Computed values

r²SCAN+rVV10 gives a Sb atom (in C6H18ClSb2Si2; bonded to Cl and Sb, and to O of the surface) of the adsorbed product of the step O-SbCl2* + Sb(SiMe3)3 → O-SbCl(Sb(SiMe3)2)* + SiMe3Cl (earlier: SbCl3 binds at O-H and loses Cl as HCl) on α-cristobalite SiO₂(101) surface with 4.9 single silanol groups per nm² (coverage = 0.61/nm2) (remark: the product may have lower forms) a Sb–Cl bond length of 2.44 Å, an internuclear distance of the antimony-antimony bond of 2.84 Å, a r(Sb_ads–O_surf) of 1.96 Å and a vertical position with respect to the top non-H surface atom prior to adsorption of 1.2 Å.
LDA predicts that polar orthorhombic (Pca21) Hf0.5Zr0.5O2 with Mg on 3.12% of the cation sites, compensating vacancies on 1.56% of the O sites and uncompensated vacancies on 1.56% of the O sites (stress-free, one quasi-random Zr16Hf15MgO62 cell) (remark: not checked against measurements) has a unit-cell parameter a of 5.172 Å, a unit-cell dimension along the b axis of 4.997 Å and a cell length c of 5.021 Å.
LDA predicts that Hf₀.₂₅Zr₀.₇₅O₂:La (Pca2₁, 6.25% cation-site substitution, 1.56% of O sites vacant for charge balance) (zero external stress, random alloy modelled by one Zr₂₃Hf₇La₂O₆₃ SQS) (remark: not checked against measurements) has an orientationally averaged ε_∞ of 5.38.
HSE06 gives the Sr(Hf)–C(O) center in monoclinic HfO₂ [P2₁/c] (charge -1, spin 1/2, on the O site with 3 Hf at a mean 2.08 Å, about C1 symmetry, nucleus: Hf with 7 O at 2.05 to 2.21 Å, 3.04 Å from the atom with the most spin) (remark: the isotropic part lacks core polarization) a ¹⁷⁷Hf isotropic hyperfine parameter a_iso of 8.37 MHz and a dipolar ¹⁷⁷Hf hyperfine coupling constant T (A∥ = a_iso + 2T) of 0.87 MHz.
r²SCAN gives the recoil ejection of F from the surface of Si(111), with one H on each top Si atom, then modified (added HF: 1.7 per nm²) (kick along the outward normal to the F atom, which has 1 F-Si bond to the surface and lies 0.10 Å below the highest atom, 1.15 nm² cell at 0 K) a F–Si bond length to the surface before the recoil of 1.60 Å and a pre-kick Bader charge of the kicked F of -0.85 e.
r²SCAN predicts that a Ga atom (bonded to 4 O; 4.00 Å from the defect) at an O vacancy holding one H (charge +1; as H on metal; the missing O was bonded to 2 In and 2 Ga; nearest metals Ga at 1.9 Å, Ga at 2.2 Å, In at 2.4 Å, In at 2.4 Å and Zn at 3.5 Å) in amorphous In-Ga-Zn-O (In:Ga:Zn = 2:3:1) (remark: not checked against measurements; a learned potential made the glass; without the cell's charged background, about 0.2 eV higher per unit of positive charge; with the core hole its sign may differ) has a Ga 1s binding energy shift in the initial-state approximation, relative to the Ga mean in the pristine film of 0.37 eV and an initial-state chemical shift of the Ga 1s XPS binding energy from the same atom's defect-free value of 0.02 eV.
LAK on r²SCAN geometries gives an O atom (bonded to 2 In and 2 Zn at 1.96 to 2.27 Å) in amorphous In-Ga-Zn oxide (In:Ga:Zn = 2:1:3) (defect-free, quenched sample 5) (remark: such values missed their lab check; a learned potential made the glass) a ¹⁷O NMR quadrupolar coupling parameter C_Q of 3.12 MHz.
rev-vdW-DF2 on r²SCAN+rVV10 geometries predicts that the reaction Ti-O + HCl → Ti-Cl + H-O of one molecule with one Ti-O bond in a-TiO₂ (one bond chosen for a low-lying TS, d(Ti–O) = 1.92 Å, ∠Ti–O–Ti = 101° and 131° from this bond, 5 O on the attacked Ti, 3 Ti on the leaving O) (remark: not checked against measurements; a learned potential made the glass; the search is unsure in glasses with a metal) has an encounter complex energy relative to the infinitely separated molecule and glass of 0.42 eV.